Calculated properties

We ran DFT-r2SCAN on an In atom (bonded to 6 O; to 5 O without the defect; 3.08 Å from the defect) at interstitial H (charge +1; as a hydroxyl; nearest metals In at 2.5 Å, In at 2.6 Å, Zn at 2.8 Å, In at 3.1 Å and Ga at 3.3 Å) in amorphous In-Ga-Zn oxide (In:Ga:Zn = 10:1:1) (remark: such values missed their lab check, which had only other elements; a learned potential made the glass; the sign means little, as η is near 1) and found that its C_Q(¹¹⁵In) is 236 MHz and its EFG asymmetry parameter η is 0.95.

We ran transition-state theory on HSE06-D3(BJ)//r2SCAN+rVV10 on the reaction aniline → NHPh* + H* (by N-H scission) on amorphous Al<sub>2</sub>O<sub>3</sub> with 7.2 OH/nm² (supercell area 1.11 nm², p<sub>gas</sub> = 10 Pa) (remark: r2SCAN+rVV10 missed its lab check on sticking probabilities; one patch of a glass that a learned potential made; other bonds change too; the product can fall back, so it assumes a further step that takes 1 s; the slab has a lower form; with estimated vibrations) and found that its log10 of the site-normalized net reaction rate in s⁻¹ at 150 °C, with competing channels neglected is -8.0, its log10 of the site-normalized net reaction rate in s⁻¹ at 250 °C, with competing channels neglected is -7.1, its log10 of the site-normalized net reaction rate in s⁻¹ at 350 °C, with competing channels neglected is -8.2 and its log10 of the site-normalized net reaction rate in s⁻¹ at 450 °C, with competing channels neglected is -9.0.